* CuAl3 (I4/mmm): DFT (PBE) density of states within about 0.2 eV of the Fermi level 0.340 states/eV per atom, mean Fermi velocity 12.78 10⁵ m/s
* cubic LaI2 (Fm-3m, cubic): DFT (LDA) density of states within about 0.2 eV of the Fermi level 1.708 states/eV per atom, mean Fermi velocity 1.745 10⁵ m/s
* cubic Mo2WNb (Fm-3m, cubic): LAK density of states within about 0.2 eV of the Fermi level 0.457 states/eV per atom, mean Fermi velocity 7.320 10⁵ m/s
* tetragonal PdHf2 (I4/mmm, tetragonal): revPBE density of states within about 0.2 eV of the Fermi level 0.681 states/eV per atom, mean Fermi velocity 4.320 10⁵ m/s